orthorhombic Mg2BaSeS2 (Immm, #71), -3% uniaxial strain along [001] by DFT (r2SCAN) => energy relative to the unstrained cell 6.288 meV/atom, uniaxial stress, positive in tension -2.829 GPa
zinc-blende aluminium nitride, -0.5% uniaxial strain along [111] by DFT (r2SCAN) => energy relative to the unstrained cell 0.419 meV/atom, uniaxial stress, positive in tension -2.282 GPa